DFT results

r2SCAN run on amorphous InGaZnO4 with a low mass density of 4.75 g cm⁻³, O atom (bonded to 1 Ga and 2 Zn; 3.31 Å from the defect) at interstitial H (charge -1; as a hydroxyl; nearest metals Zn at 2.6 Å, In at 2.7 Å, Ga at 2.7 Å, Zn at 2.8 Å and Ga at 2.9 Å) (remark: not checked against measurements; a learned potential made the glass; metals trap two of the electrons, and in HSE06 such forms are almost never as stable as charge +1; includes a lasting rearrangement of the glass; without the cell's charged background, about 0.2 eV higher per unit of positive charge; with the core hole its sign may differ) finished: initial-state contribution to the O 1s binding energy shift from the average over O atoms in the defect-free film = -0.36 eV, initial-state ΔBE(O 1s) vs. the same atom without the defect = -0.04 eV